Calculated properties

Crystal	Symmetry	System	Method	Closest ruthenium–oxygen distance, charge state -3 [Å]	Magnitude of the Ru displacement from its lattice site for defect charge -3 [Å]
MgAl2O4 spinel	Fd-3m	Ru on Mg's site	DD-RSH-CAM	1.94	0.77